Simulation summary

r2SCAN+rVV10 with HSE06 band edges gives nitrogen at the tellurium position (N_Te) in Cd2MgTe3 in Cc, No. 9 (Wyckoff position 4a (0.38, 0.42, 0.13)) a (0/-1) CTL above the VBM of 0.10 eV and a (0/-1) CTL below the CBM of 2.05 eV.

r2SCAN+rVV10 with HSE06 band edges predicts that an interstitial hydrogen atom (H_i) in SiAs4Se8 in F-43m, No. 216 (under the most favorable growth conditions for the defect) has a formation energy (charge +1, Fermi level at VBM) of 0.67 eV and a formation energy (charge -1, Fermi level at VBM) of 2.51 eV.

r²SCAN predicts that O and S on each other's sites in PdS2O7 in P2_1/c, No. 14 (charge: 0) (remark: ends as another defect, in which an exchanged atom lies far from the site that it was given) has an E_f (close antisite pair) of 5.24 eV.

r²SCAN predicts that a random alloy of Co21GaCrB6 in Fm-3m has a mean magnitude of m_s(Co) inside atomic spheres of 1.41 μB, a mean magnitude of m_s(Cr) inside atomic spheres of 2.44 μB and a mean magnitude of m_s(B) inside atomic spheres of 0.08 μB.

r2SCAN+U gives a neutral vacant oxygen site (Va_O) in NiBa3O4 in R-3, No. 148 (18f site at (0.0, 0.77, 0.25), O-rich conditions) an energy of formation of 4.0 eV.

PBE0 predicts that the hydrogen-silicon pair (H_i–Si_Y) in cubic Y2O3 in Ia-3, No. 206 (remark: Si_Y–H_i(-2) has rearranged away from the named sites) has a (0/-2) CTL above the VBM of 5.27 eV.

r²SCAN predicts that interstitial lithium diffusion in zinc-blende AlAs (1+ charge state) has an E_m (3D) of 0.69 eV.

r2SCAN+rVV10 predicts that a neutral vacant tellurium site (Va_Te) in chalcopyrite GaCuTe2 (under tellurium-rich conditions) has an unrelaxed defect formation energy of 3.81 eV and a Δμ_tot of 0.0 μB.

r2SCAN+rVV10 predicts that a (001)-oriented surface of SeO2 in P2_12_12_1, No. 19 (O termination above Se) has a γ_surf of 0.5 J m-2.

HSE06 predicts that a (0001)-oriented surface of glaserite-type V2YK3O8 (a half layer of K termination above O, from the bulk band edges) has an E_vac − E_VBM of 7.1 eV.

HSE06 gives a (010)-oriented surface of LaCN2F in Cmcm, No. 63 (F termination above La, 2 N and 2 C, from the bulk band edges) an E_vac − E_VBM of 6.8 eV.

r2SCAN with HSE06 band edges predicts that a tin-on-barium antisite defect (Sn_Ba) in Ruddlesden-Popper SnBa2O4 (under the most favorable growth conditions for the defect) has a formation energy (charge +1, Fermi level at VBM) of 0.34 eV and a formation energy (charge 0, Fermi level at VBM) of 1.82 eV.